DFT results

Calculations on Mo substituting for V in Nb2V3Rh in P63/mmc (16.7% Mo) with r²SCAN yield a lattice constant a of 5.021 Å, a lattice constant c of 8.427 Å, a mean distance from the doped site to its 6 nearest neighbours of 2.558 Å and a change in volume per atom of 1.500 %.

With r²SCAN, we obtain for a substitutional S impurity at the O site in copper aluminate spinel (1 out of 16) a density of states within about 0.4 eV of the Fermi level of 0.338 states/eV per atom, a spin polarisation near the Fermi level of -57.14 %, a net spin moment of the cell of 3.092 μB and a largest spin moment on one atom of 0.641 μB.